Computed values

We ran r²SCAN on a neutral In vacancy (next to 4 As) in ordered InP0.25As0.75 (Amm2) (32-atom cell, from the pure elements) (remark: doubtful: it includes the strain energy of another functional's geometry) and found that its E_form is 3.75 eV.

We ran PET-OMat-S (machine-learned potential) on neutral antisite Pt on the Te sublattice (next to 3 Mo) in PtMoTe4 (P-6m2) (24-atom cell, from the pure elements) (remark: doubtful: it includes the strain energy of another functional's geometry) and found that its E_form is 1.79 eV.

We ran r²SCAN on a neutral Ge self-interstitial in simple cubic Ge (32-atom cell, from the pure elements) and found that its E_form is 0.95 eV.

We ran PBEsol on neutral antisite Se on the S sublattice (site 2 of 2) in Sn6S3SeTe2 (P-1) (24-atom cell, from the pure elements) and found that its E_form is 0.17 eV.

We ran PBE on a neutral Zr vacancy (site 1 of 2) in Zr3TaC4 (R-3m) (32-atom cell, from the pure elements) and found that its E_form is 7.79 eV.

When a neutral Ir vacancy in A15 Ti3Ir (Pm-3n) (32-atom cell, Ir-rich) is calculated with SevenNet-l3i5 (machine-learned potential), the E_form is 3.62 eV.

We ran PBE on neutral antisite Ti on the Zr sublattice in HfTiZr2O8 (I-42m) (24-atom cell, from the pure elements) and found that its E_form is 1.48 eV.

We ran revPBE on a neutral Ga vacancy (site 2 of 6) in a sheet of ordered GaTe0.5Se0.5 (36-atom cell, from the pure elements) (remark: doubtful: it includes the strain energy of another functional's geometry) and found that its E_form is 1.55 eV.

We ran r²SCAN on a neutral Zn vacancy in spinel ZnCr2Se4 (28-atom cell, from the pure elements) and found that its E_form is 2.35 eV.

When a neutral Al vacancy (site 2 of 4) in Ta3Al5 (Pmmm) (32-atom cell, Al-rich) is calculated with PBE, the E_form is 1.47 eV.

When a neutral Sb vacancy in half-Heusler YPtSb (24-atom cell, from the pure elements) is calculated with PET-OMAD-S (machine-learned potential), the E_form is 3.90 eV.

We ran LDA on neutral antisite Zr on the Ti sublattice in ZrTiSe2Te2 (P2/m) (under -0.8% of biaxial strain in the (001) plane (on the ordered crystal's own axes), 24-atom cell, from the pure elements) and found that its E_form is -0.53 eV.